Simulation summary

post-perovskite calcium iridate by MACE-MPA-0 (machine-learned potential) -> enthalpy of formation -1.84 eV/atom